Computed values

formula; case; theory; remark; result
Mo(110) (clean surface); "reaction [C6H5N]H* + Mo(NMe2)4 → [C6H5N]Mo(NMe2)3* + HNMe2 (Mo(NMe2)4 = tetrakis(dimethylamido)molybdenum) at a full inhibitor layer of aniline (bound by aniline → C6H6N* + ½ H2; 2.6 per nm²), less one molecule per cell,, 1.54 nm² cell, gas at 10 Pa"; transition-state theory on optB88-vdW//r²SCAN+rVV10; "not checked against measurements; an unconfirmed saddle; its electronic state is in doubt; with estimated vibrations"; "log10 of the net rate per site in s⁻¹ at 150 °C, for this reaction in the absence of competing ones 3.9; log10 of the net rate per site in s⁻¹ at 250 °C, for this reaction in the absence of competing ones 2.3; log10 of the net rate per site in s⁻¹ at 350 °C, for this reaction in the absence of competing ones 1.1"
a-HfO2 with an OH site density of 6.7 sites/nm²; "reaction Hf(NEtMe)4 → HfC12H32N4(H)* (in which the surface's O-H bond parts, with what it took from the surface in brackets; Hf(NEtMe)4 = tetrakis(ethylmethylamido)hafnium) at a full inhibitor layer of butanethiol (bound by BuSH + OH* → C4H9S* + H2O; 3.3 per nm²), less one molecule per cell,, 1.19 nm² cell, gas at 10 Pa"; transition-state theory on ωB97M-V//r²SCAN+rVV10; "not checked against measurements; from a constrained structure, not a true saddle; one patch of a glass that a learned potential made; the product can fall back, so it assumes a further step that takes 1 s; with estimated vibrations"; "log10 of the net rate per site in s⁻¹ at 150 °C, for this reaction in the absence of competing ones 3.3; log10 of the net rate per site in s⁻¹ at 250 °C, for this reaction in the absence of competing ones -1.2; log10 of the net rate per site in s⁻¹ at 350 °C, for this reaction in the absence of competing ones -4.3"
Pt(111) (clean surface); "reaction MoCl5 → MoCl4* + Cl* at a full inhibitor layer of trimethoxy(propyl)silane (bound by Si(nPr)(OMe)3 → SiC6H15O3* + ½ H2; 1.8 per nm²), 1.67 nm² cell, gas at 10 Pa"; transition-state theory on r²SCAN+rVV10; "not checked against measurements; from a constrained structure, not a true saddle; the adsorbed precursor is ionized, so this holds only at about one per cell; the inhibitors move aside, over an unknown barrier; the product can fall back, so it assumes a further step that takes 1 s; the rate leaves out the wait in a deeper state, so may be far too fast; the top may be a constrained point on the way into the layer; with estimated vibrations"; "log10 of the net rate per site in s⁻¹ at 250 °C, for this reaction in the absence of competing ones 4.1; log10 of the net rate per site in s⁻¹ at 400 °C, for this reaction in the absence of competing ones 2.8; log10 of the net rate per site in s⁻¹ at 550 °C, for this reaction in the absence of competing ones -0.2"
a-TiO2 with an OH site density of 4.1 sites/nm²; "reaction [C5H5N]H* + Hf(NMe2)4 → [C5H5N]Hf(NMe2)3* + HNMe2 (Hf(NMe2)4 = tetrakis(dimethylamido)hafnium) at a full inhibitor layer of pyridine (bound by pyridine + H* → C5H6N*; 1.4 per nm²), less one molecule per cell,, 1.46 nm² cell, gas at 10 Pa"; transition-state theory on rev-vdW-DF2//r²SCAN+rVV10; "not checked against measurements; a higher saddle may lie on the way; a product has no bond to the surface, and might desorb; from a constrained structure, not a true saddle; one patch of a glass that a learned potential made; with estimated vibrations"; "log10 of the net rate per site in s⁻¹ at 150 °C, for this reaction in the absence of competing ones 1.1; log10 of the net rate per site in s⁻¹ at 250 °C, for this reaction in the absence of competing ones 1.1; log10 of the net rate per site in s⁻¹ at 350 °C, for this reaction in the absence of competing ones 0.0"
β-Si3N4(0001) with mixed OH/NH termination (6.0 and 6.0 groups per nm², respectively); "reaction [C4H12NSi]* + Ru(tmm)(CO)3 → [C4H12NSi]Ru(tmm)(CO)2* + CO (Ru(tmm)(CO)3 = tricarbonyl(trimethylenemethane)ruthenium) at a full inhibitor layer of bis(dimethylamino)dimethylsilane (bound by SiMe2(NMe2)2 + H* → SiC4H12N* + C2H7N; 2.0 per nm²), 1.50 nm² cell, gas at 10 Pa"; transition-state theory on optB88-vdW//r²SCAN+rVV10; "not checked against measurements; an unconfirmed saddle; the slab has a lower form; with estimated vibrations"; "log10 of the net rate per site in s⁻¹ at 150 °C, for this reaction in the absence of competing ones -16.1; log10 of the net rate per site in s⁻¹ at 250 °C, for this reaction in the absence of competing ones -13.2; log10 of the net rate per site in s⁻¹ at 350 °C, for this reaction in the absence of competing ones -11.2"
Si(100)-(2×1), with one H on each dimer atom; "reaction Si-H* + MoO2Cl2 → Si-MoO2Cl* + HCl at a full inhibitor layer of butylphosphonic acid (bound by BuPO3H2 + H* → PC4H10O3* + H2; 5.1 per nm²), 1.18 nm² cell, gas at 10 Pa"; transition-state theory on optB88-vdW//r²SCAN+rVV10; "not checked against measurements; from a constrained structure, not a true saddle; other bonds change too; the final products' energy is unknown; with estimated vibrations"; "log10 of the net rate per site in s⁻¹ at 250 °C, for this reaction in the absence of competing ones -41.0; log10 of the net rate per site in s⁻¹ at 400 °C, for this reaction in the absence of competing ones -31.8; log10 of the net rate per site in s⁻¹ at 550 °C, for this reaction in the absence of competing ones -25.9"
methyl-functionalized amorphous SiO2 (model of SiOCH) with 2.8 Si-CH3/nm² and 1.4 OH/nm²; "reaction O-H* + RuCpEt(CO)2 → O-RuEt(CO)2* + CpH (RuCpEt(CO)2 = dicarbonyl(cyclopentadienyl)(ethyl)ruthenium) at a full inhibitor layer of acetic acid (bound by AcOH + OH* → C2H3O2* + H2O; 0.7 per nm²), 1.45 nm² cell, gas at 10 Pa"; transition-state theory on ωB97M-V//r²SCAN+rVV10; "not checked against measurements; one patch of a glass that a learned potential made; the slab may have a lower form; with estimated vibrations"; "log10 of the net rate per site in s⁻¹ at 150 °C, for this reaction in the absence of competing ones -21.9; log10 of the net rate per site in s⁻¹ at 250 °C, for this reaction in the absence of competing ones -17.1; log10 of the net rate per site in s⁻¹ at 350 °C, for this reaction in the absence of competing ones -13.9"
amorphous Al2O3 slab with a surface OH density of 7.2 nm⁻² bearing the O-Ru(CO)3(tmm·H)* species from addition of Ru(tmm)(CO)3 to O-H*; reaction Ru(CO)3(tmm·H)* + H2 → RuH(CO)3* + tmm·H2, 1.11 nm² cell, gas at 10 Pa; transition-state theory on ωB97M-V//r²SCAN+rVV10; "not checked against measurements; one patch of a glass that a learned potential made; the precursor's own reaction is doubtful; the slab has a lower form"; "log10 of the net rate per site in s⁻¹ at 150 °C, for this reaction in the absence of competing ones -15.0; log10 of the net rate per site in s⁻¹ at 250 °C, for this reaction in the absence of competing ones -11.5; log10 of the net rate per site in s⁻¹ at 350 °C, for this reaction in the absence of competing ones -9.1; log10 of the net rate per site in s⁻¹ at 450 °C, for this reaction in the absence of competing ones -7.4"
bare Ru(0001); "reaction [C2H5O]* + MoO2Cl2 → Cl* + [C2H5O]MoO2Cl at a full inhibitor layer of ethanol (bound by EtOH → C2H5O* + ½ H2; 5.7 per nm²), 1.57 nm² cell, gas at 10 Pa"; transition-state theory on r²SCAN+rVV10; "not checked against measurements; a higher saddle may lie on the way; a lower path may exist; from a constrained structure, not a true saddle; the adsorbed precursor is ionized, so this holds only at about one per cell; the top may be a constrained point on the way into the layer; with estimated vibrations"; "log10 of the net rate per site in s⁻¹ at 250 °C, for this reaction in the absence of competing ones 1.1; log10 of the net rate per site in s⁻¹ at 400 °C, for this reaction in the absence of competing ones 0.8; log10 of the net rate per site in s⁻¹ at 550 °C, for this reaction in the absence of competing ones 0.6"
bare W(110); "reaction HfCp(NMe2)3 → C11H22HfN3* + H* (by C-H scission; HfCp(NMe2)3 = (cyclopentadienyl)tris(dimethylamido)hafnium) at a full inhibitor layer of 3-hexyne (bound by hexyne → C6H9* + ½ H2; 3.4 per nm²), less one molecule per cell,, 1.48 nm² cell, gas at 10 Pa"; transition-state theory on optB88-vdW//r²SCAN+rVV10; "not checked against measurements; assumes that the H is carried off; with estimated vibrations"; "log10 of the net rate per site in s⁻¹ at 150 °C, for this reaction in the absence of competing ones -6.2; log10 of the net rate per site in s⁻¹ at 250 °C, for this reaction in the absence of competing ones -6.4; log10 of the net rate per site in s⁻¹ at 350 °C, for this reaction in the absence of competing ones -6.5"
Cu(111) (clean surface); "reaction [C4H9S]* + Hf(OtBu)4 → OtBu* + [C4H9S]Hf(OtBu)3* (Hf(OtBu)4 = tetrakis(tert-butoxo)hafnium) at a full inhibitor layer of butanethiol (bound by BuSH → C4H9S* + ½ H2; 6.1 per nm²), less one molecule per cell,, 1.48 nm² cell, gas at 10 Pa"; transition-state theory on optB88-vdW//r²SCAN+rVV10; "not checked against measurements; a higher saddle may lie on the way; a product has no bond to the surface, and might desorb; a surface atom is drawn up, over an unknown barrier; an inhibitor lifts off the surface, over an unknown barrier; an unconfirmed saddle; the product can fall back, so it assumes a further step that takes 1 s; the separated products may be too high; with estimated vibrations"; "log10 of the net rate per site in s⁻¹ at 150 °C, for this reaction in the absence of competing ones -29.9; log10 of the net rate per site in s⁻¹ at 250 °C, for this reaction in the absence of competing ones -27.7; log10 of the net rate per site in s⁻¹ at 350 °C, for this reaction in the absence of competing ones -26.3"
TiN(111) terminated by a full O overlayer where the next N plane would sit, with one H per three O; "reaction O-H* + HfCp(NMe2)3 → O-Hf(C5H5)(NMe2)2* + HNMe2 (with further changes of bonds; HfCp(NMe2)3 = (cyclopentadienyl)tris(dimethylamido)hafnium), 0.93 nm² cell, gas at 10 Pa"; transition-state theory on r²SCAN+rVV10; "this method missed its lab check on sticking probabilities; an upper limit; crowded by its periodic images; no saddle was found; other bonds change too"; "log10 of the net rate per site in s⁻¹ at 150 °C, for this reaction in the absence of competing ones 4.1; log10 of the net rate per site in s⁻¹ at 250 °C, for this reaction in the absence of competing ones 4.1; log10 of the net rate per site in s⁻¹ at 350 °C, for this reaction in the absence of competing ones 4.0; log10 of the net rate per site in s⁻¹ at 450 °C, for this reaction in the absence of competing ones 4.0"
a-Ta2O5 with an OH site density of 4.7 sites/nm²; "reaction [C2H3O2]* + Ru(tmm)(CO)3 → [C2H3O2]Ru(tmm)(CO)2* + CO (Ru(tmm)(CO)3 = tricarbonyl(trimethylenemethane)ruthenium) at a full inhibitor layer of acetic acid (bound by AcOH + OH* → C2H3O2* + H2O; 3.9 per nm²), 1.27 nm² cell, gas at 10 Pa"; transition-state theory on r²SCAN+rVV10; "not checked against measurements; from a constrained structure, not a true saddle; one patch of a glass that a learned potential made; the slab has a lower form; with estimated vibrations"; "log10 of the net rate per site in s⁻¹ at 150 °C, for this reaction in the absence of competing ones -14.7; log10 of the net rate per site in s⁻¹ at 250 °C, for this reaction in the absence of competing ones -12.0; log10 of the net rate per site in s⁻¹ at 350 °C, for this reaction in the absence of competing ones -10.1"
Co(0001) (clean surface); "reaction Ru(EtCp)2 → Ru(EtCp)* + EtCp* (Ru(EtCp)2 = bis(ethylcyclopentadienyl)ruthenium) at a full inhibitor layer of acetylacetone (enol) (bound by Hacac → C5H7O2* + ½ H2; 2.7 per nm²), 1.47 nm² cell, gas at 10 Pa"; transition-state theory on optB88-vdW//r²SCAN+rVV10; "not checked against measurements; from a constrained structure, not a true saddle; the final products' energy is unknown; with estimated vibrations"; "log10 of the net rate per site in s⁻¹ at 150 °C, for this reaction in the absence of competing ones -49.3; log10 of the net rate per site in s⁻¹ at 250 °C, for this reaction in the absence of competing ones -40.1; log10 of the net rate per site in s⁻¹ at 350 °C, for this reaction in the absence of competing ones -33.8"